First-principles data

trimethylgallium (TMGa) on clean Mo(110), associative (non-dissociative) adsorption at 0.89 nm⁻²; rev-vdW-DF2 (remark: at best metastable, as a reacted form is lower in r2SCAN+rVV10); d_min(Ga_ads-Mo_surf) 2.71 Å